The reaction Si-O + NH3 → Si-NH2 + H-O of one molecule with one Si-O bond in non-crystalline SiO₂ (at one 1.63 Å bond picked for a low transition state, with the attacked Si bonded to 4 O, and the leaving O to 2 Si at an angle of 143° to the bond, at the transition state) was studied in r²SCAN+rVV10 (remark: a learned potential made the glass), where its ν_imag (rest of the glass frozen) equals 261 cm^-1, its leaving-group distance d(Si–O_lg) at the attacked Si equals 2.39 Å, its distance of the molecule's nitrogen atom from the attacked silicon atom equals 1.82 Å, its separation between the incoming molecule's N and the transferred H equals 1.12 Å and its d(O_leaving–H_transferred) equals 1.45 Å.
An F atom (bonded to Si of the surface; accepting an H bond from N) of reacted MoF6 (split into F5H2MoN (with NH2 from the slab, with no bond to the surface) and F (on Si)) on β-Si3N4(0001) with 6.0 NH2 and 6.0 NH per nm² (coverage 0.67 per nm²) was studied in PBEsol ΔSCF on r²SCAN+rVV10 geometries (remark: its lab check passed, but had no case like this; other products may be lower), where its BE(F 1s) relative to E_vac of the surface prior to adsorption (single-line experimental calibration) equals 689.66 eV.
an O vacancy in amorphous InGaZnO4 (cooled at 3 K/ps) was studied in HSE06 (relaxed in HSE06) (remark: a learned potential made the glass; not checked against measurements), where its standard deviation over samples of the barrier to long-range migration out of the deepest site, charge state +2 equals 0.25 eV.
Within scalar-relativistic r²SCAN, the isolated neutral Ni–Ge diatomic system (lowest electronic state found) is found to have a HOMO energy at 0.6 Å of -4.86 eV, a HOMO energy at 0.7 Å of -5.63 eV, a HOMO energy at 0.8 Å of -5.78 eV, a HOMO energy at 0.9 Å of -5.08 eV, a HOMO energy at 1 Å of -5.05 eV and a HOMO energy at 1.1 Å of -4.57 eV.
An iron dopant on a hafnium site (Fe_Hf) in baddeleyite-type hafnia (net spin 6 μB at charge +2 and 5 μB at charge +1) was studied in HSE06 (remark: the same atoms are lower as another defect; the spin is unsure; the host also self-traps holes; such energies were too low in their lab check), where its Franck-Condon photoionization energy for hole release from charge +2 equals 1.48 eV.
Within r²SCAN+rVV10 + harmonic transition-state theory on rescaled r²SCAN geometries and vibrations, H migration by the interstitial mechanism in Mo3Al in Pm-3n (no tunneling) (remark: not checked against measurements) is found to have a log10 of the diffusion coefficient in m²/s at 100 °C of -11.3, a log10 of the diffusion coefficient in m²/s at 400 °C of -9.3, a log10 of the diffusion coefficient in m²/s at 800 °C of -8.4, an activation energy for diffusion from the Arrhenius slope at 400 °C of 0.33 eV and a log10 of the diffusion pre-exponential factor D0 (m²/s) at 400 °C of -6.8.
an antiparallel bilayer of ZrSe2 in AbC CbA stacking (at +2% biaxial strain, sites lettered from the bottom, anions in capitals) was studied in HSE06-D3(BJ) on r²SCAN+rVV10 geometries (remark: not checked against measurements; sensitive to the layer spacing, which this method didn't relax), where its energy difference relative to the AbC AcB stacking configuration equals 117.86 meV per unit cell.
Within r²SCAN-D4//ωB97X-D3(BJ), the reaction Ge(OH)₂(g) → Ge(OH)(g) + OH(g) (remark: not checked against measurements) is found to have a BDE(0 K) of 4.46 eV.
gaseous InMe3(CO)⁺ (doublet, cation of: carbonyltrimethylindium) was studied in ωB97X-D3(BJ), where its smallest indium–carbon internuclear separation (central atom to ligand) equals 2.095 Å, its longest center-to-ligand In–C distance equals 2.727 Å, its θ_min(C–In–C) equals 89 ° and its largest angle subtended at In by two C atoms equals 163 °.
Within transition-state theory on rev-vdW-DF2//r²SCAN+rVV10, the reaction [C5H14NSi]* + Ru(dmpd)2 → dmpd* + [C5H14NSi]Ru(dmpd)* (Ru(dmpd)2 = bis(2,4-dimethylpentadienyl)ruthenium) at a full inhibitor layer of (dimethylamino)trimethylsilane (bound by SiMe3(NMe2) → SiC5H14N* + ½ H2; 1.9 per nm²) on bare Ru(0001) surface (1.57 nm² cell, gas at 10 Pa) (remark: not checked against measurements; from a constrained structure, not a true saddle; the final products' energy is unknown; with estimated vibrations) is found to have a base-10 logarithm of the per-site net rate in s⁻¹ at 150 °C, assuming no competing reactions of -40.7, a base-10 logarithm of the per-site net rate in s⁻¹ at 250 °C, assuming no competing reactions of -33.5 and a base-10 logarithm of the per-site net rate in s⁻¹ at 350 °C, assuming no competing reactions of -28.5.
Within r²SCAN with HSE06 band edges, an iridium dopant on an aluminum site (Ir_Al) in monoclinic ordered In₀.₁₂₅Al₀.₈₇₅N in Cm, monoclinic (an ordered alloy, on the 4b site with 4 N neighbours at a mean 1.90 Å) (remark: such peaks were too low in GaN) is found to have an emission peak energy for radiative electron capture in charge state +1 of 1.71 eV.
C_i near the SiO₂/4H-SiC interface on the polar c-plane faces (0.6 Å into the amorphous SiO2 from interface 2, the C face, (000-1), of 4H-SiC against SiO2, bonded to 1 C + 2 O at charge +2, bonded to 1 C + 1 H + 1 O + 1 Si at charge -2) was studied in HSE06 (remark: one site in one model; one charge is only metastable; includes a wider rearrangement of the stack; the defect moves or rebonds away from this site; this method missed its lab check), where its defect level (-1/-2) above EV of 4H-SiC equals 3.67 eV, its EC − ε(-1/-2) of 4H-SiC equals -0.54 eV, its trap energy ET − EV for the -1/-2 transition, with respect to the a-SiO₂ valence band equals 5.99 eV and its EC − Et (-1/-2, a-SiO₂) equals 1.48 eV.